First-principles data

monoclinic ordered Ga$_{0.25}$Al$_{0.75}$As$_{0.75}$Sb$_{0.25}$ in Cm, monoclinic by PBE+D3(BJ) => electron band mass 0.28 m0